Computed values

[HSE06] NaInW₂O₈ (space group #13): net magnetic moment μ = 0.0 μ_B/atom
[HSE06] CeHf₇O₁₆ (space group #1): net magnetic moment μ = 0.0 μ_B/atom
[r2SCAN] BaCaTe₄ (space group #125): net magnetic moment μ = 0.0 μ_B/atom
[r²SCAN+rVV10] Nd₅Bi₄Te (space group #87) (remark: 4f moments left out): net magnetic moment μ = 0.0 μ_B/atom
[r2SCAN] La₂Al₃Sn (space group #191): net magnetic moment μ = 0.0 μ_B/atom
[r2SCAN] Zr₃Ag (space group #221): net magnetic moment μ = 0.0 μ_B/atom
[r2SCAN] Ti₄Mn₃Pt (space group #47): net magnetic moment μ = 0.1 μ_B/atom
[r²SCAN+rVV10] Pr₂O₂S (space group #164) (remark: 4f moments left out): net magnetic moment μ = 0.0 μ_B/atom
[r2SCAN] Ti₃TaC (space group #12): net magnetic moment μ = 0.0 μ_B/atom
[r²SCAN+rVV10] Rb2SnO2 (space group P-1): net magnetic moment μ = 0.0 μ_B/atom
[HSE06+D3] Sb₂Te₂S (space group #166): net magnetic moment μ = 0.0 μ_B/atom
[r2SCAN] RuNbO₄ (space group #65) (remark: the magnetic order is undecided): net magnetic moment μ = 0.2 μ_B/atom
[r2SCAN] BaNbS₃ (space group #221): net magnetic moment μ = 0.0 μ_B/atom
[r²SCAN+rVV10] InGa2Sb3 (space group Cc): net magnetic moment μ = 0.0 μ_B/atom
[r²SCAN+D4] AgPS (space group Pnma): net magnetic moment μ = 0.0 μ_B/atom
[HSE06] Bi₂Sn₂Te₅ (space group #164): net magnetic moment μ = 0.0 μ_B/atom
[r2SCAN] Co3Ga2Ge (space group Cmmm): net magnetic moment μ = 0.3 μ_B/atom
[r2SCAN] Ba₄Ta₂O₉ (space group #165): net magnetic moment μ = 0.0 μ_B/atom
[r²SCAN+rVV10] CrSeCl (space group #59) (remark: the magnetic order is undecided): net magnetic moment μ = 1.0 μ_B/atom
[r²SCAN+D4] Dy₄Te₃S₄ (space group #12) (remark: 4f moments left out): net magnetic moment μ = 0.0 μ_B/atom
[r2SCAN] Li₂EuSiSe₄ (space group #121): net magnetic moment μ = 0.0 μ_B/atom
[r2SCAN] Tm₃Ru (space group #62) (remark: 4f moments left out): net magnetic moment μ = 0.0 μ_B/atom
[r²SCAN+U] EuGdCuO₄ (space group #107): net magnetic moment μ = 0.0 μ_B/atom
[HSE06] Li₈TaNb₇O₂₄ (space group #146): net magnetic moment μ = 0.0 μ_B/atom
[r²SCAN+U] LiV₄O₁₀ (space group #4) (remark: the magnetic order is undecided): net magnetic moment μ = 0.1 μ_B/atom
[r2SCAN] Y₈Ge₅Sb (space group #82) (remark: the magnetic order is undecided): net magnetic moment μ = 0.1 μ_B/atom
[r²SCAN+rVV10] Ta₄MoC₄ (space group #87): net magnetic moment μ = 0.0 μ_B/atom
[r2SCAN] Sc₃VO₆ (space group #148) (remark: the magnetic order is undecided): net magnetic moment μ = 0.2 μ_B/atom
[r2SCAN] Cs2Na2IrO4 (space group C2/m): net magnetic moment μ = 0.0 μ_B/atom
[r2SCAN] Pb4RhSb3O13 (space group R3m): net magnetic moment μ = 0.0 μ_B/atom
[r2SCAN] K₃Hg₁₁ (space group #71): net magnetic moment μ = 0.0 μ_B/atom
[HSE06] RbMgBO₃ (space group #198): net magnetic moment μ = 0.0 μ_B/atom